We ran r2SCAN meta-GGA on monoclinic KSmP2S6 (space group P2_1, #4) and found that its strongest Raman line is 380 cm-1, its strongest Raman line percent of area is 26, its strongest Raman line efficiency is 720 ×10⁻⁹ per cm per sr, its total Raman efficiency is 2800 ×10⁻⁹ per cm per sr and its mean electronic permittivity is 4.70.
When rhombohedral SiAsTe3 (space group R-3, #148) is calculated with r²SCAN+rVV10 and r²SCAN, the strongest Raman line is 114 cm-1, the strongest Raman line percent of area is 37, the strongest Raman line efficiency is 54000 ×10⁻⁹ per cm per sr, the total Raman efficiency is 150000 ×10⁻⁹ per cm per sr and the mean electronic permittivity is 18.08.
We ran r2SCAN meta-GGA on orthorhombic RbOH·H2O (space group Cmc2_1, #36) and found that its strongest Raman line is 3679 cm-1, its strongest Raman line percent of area is 29, its strongest Raman line efficiency is 52 ×10⁻⁹ per cm per sr, its total Raman efficiency is 180 ×10⁻⁹ per cm per sr and its mean electronic permittivity is 2.31.
We ran r²SCAN+rVV10 and r²SCAN on monoclinic CaBi4S7 (space group Cm, #8) and found that its strongest Raman line is 82 cm-1, its strongest Raman line percent of area is 16, its strongest Raman line efficiency is 5000 ×10⁻⁹ per cm per sr, its total Raman efficiency is 30000 ×10⁻⁹ per cm per sr and its mean electronic permittivity is 10.12.
When orthorhombic MgHg2S3 (space group Cmc2_1, #36) is calculated with r²SCAN+rVV10 and r²SCAN, the strongest Raman line is 89 cm-1, the strongest Raman line percent of area is 45, the strongest Raman line efficiency is 980 ×10⁻⁹ per cm per sr, the total Raman efficiency is 2200 ×10⁻⁹ per cm per sr and the mean electronic permittivity is 6.28.
We ran r²SCAN+rVV10 and r²SCAN on tetragonal MgInGaSe4 (space group I-4, #82) and found that its strongest Raman line is 128 cm-1, its strongest Raman line percent of area is 46, its strongest Raman line efficiency is 1900 ×10⁻⁹ per cm per sr, its total Raman efficiency is 4200 ×10⁻⁹ per cm per sr and its mean electronic permittivity is 5.80.
We ran r²SCAN+rVV10 and r²SCAN on α-Hg3S2Cl2 (space group I213) and found that its strongest Raman line is 283 cm-1, its strongest Raman line percent of area is 25, its strongest Raman line efficiency is 820 ×10⁻⁹ per cm per sr, its total Raman efficiency is 3200 ×10⁻⁹ per cm per sr and its mean electronic permittivity is 4.93.
We ran r²SCAN+rVV10 and r²SCAN on monoclinic zirconium trisulphide (space group P2_1/m, #11) and found that its strongest Raman line is 537 cm-1, its strongest Raman line percent of area is 46, its strongest Raman line efficiency is 3600 ×10⁻⁹ per cm per sr, its total Raman efficiency is 8000 ×10⁻⁹ per cm per sr and its mean electronic permittivity is 6.98.